According to DFT (r2SCAN), LaCu2Al4Si (P4/nmm) has an Al 3p PDOS per atom integrated over occupied states of 2.2, a normalized first moment of the occupied Al 3p projected density of states about E$_{F}$ of -3.76 eV, a Si 3p PDOS per atom integrated over occupied states of 3.0 and a normalized first moment of the occupied Si 3p projected density of states about E$_{F}$ of -3.41 eV.